Simulation summary

Mg3BN3 (magnesium boronitride) (space group P4/mmm, no. 123), point defect Ge_B, sublattice concentration 1/8 by PBEsol → max. atomic spin moment m_s 0.132 μB